Calculated properties

formula, system, functional, remark, "base-10 logarithm of the equilibrium fractional coverage of the intact adsorbate at 250 °C, without reactions"
amorphous SiO2 slab bearing 4.1 surface Si-CH3 groups per nm², "butanethiol adsorbed, surface cell area 1.45 nm², p = 10 Pa", transition-state theory on r2SCAN+rVV10, not checked against measurements; one patch of a glass that a learned potential made; the slab may have a lower form, -8.0